CsCl-type NpAs [Pm-3m], (110) surface, 12.1 Å film; r²SCAN; electron work function 3.79 eV